DFT results

ordered InP$_{0.2}$As$_{0.2}$Sb$_{0.6}$ (Imm2, #44) | r2SCAN+D4 (remark: doubtful: it includes the strain energy of another functional's geometry) | formation energy -0.25 eV/atom